Calculated properties

| compound | space group | functional | remark | energy of mixing from RbSeO4F and KSeO4F in the P-1 structure [meV/atom] |
|---|---|---|---|---|
| KRbSe<sub>2</sub>O<sub>8</sub>F<sub>2</sub> | P1 | DFT-LDA | doubtful: it includes the strain energy of another functional's geometry | 2.197 |